Computed values

a-MoO₃ surface (4.1 OH nm⁻²) representing the native oxide of molybdenum, reaction O-[C4H12NSi]* + Ru(EtCp)2 → O-Ru(EtCp)* + [C4H12NSi]EtCp (Ru(EtCp)2 = bis(ethylcyclopentadienyl)ruthenium) at a full inhibitor layer of bis(dimethylamino)dimethylsilane (bound by SiMe2(NMe2)2 + H* → SiC4H12N* + C2H7N; 2.0 per nm²), less one molecule per cell,, 1.46 nm² surface unit cell, gas-phase pressure of 10 Pa by transition-state theory on optB88-vdW//r2SCAN+rVV10 (remark: not checked against measurements; from a constrained structure, not a true saddle; its electronic state is in doubt; one patch of a glass that a learned potential made; the adsorbed precursor is ionized, so this holds only at about one per cell; with estimated vibrations) → log10 of the rate constant of the reaction from the adsorbed state in s⁻¹ (250 °C) -19.6
GaN(0001), with OH on three in four of the top Ga atoms and H2O on the rest, reaction O-H* + Ru(EtCp)2 → O-Ru(EtCp)* + EtCpH (Ru(EtCp)2 = bis(ethylcyclopentadienyl)ruthenium), 1.05 nm² cell, gas at 10 Pa by transition-state theory on HSE06-D3(BJ)//r2SCAN+rVV10 (remark: r2SCAN+rVV10 missed its lab check on sticking probabilities; a lower path may exist; the polar slab has an unscreened field; the slab has a lower form) → log10 of the net rate per site in s⁻¹, ignoring competing reactions (150 °C) -24.0, log10 of the net rate per site in s⁻¹, ignoring competing reactions (250 °C) -19.7, log10 of the net rate per site in s⁻¹, ignoring competing reactions (350 °C) -16.7, log10 of the net rate per site in s⁻¹, ignoring competing reactions (450 °C) -14.6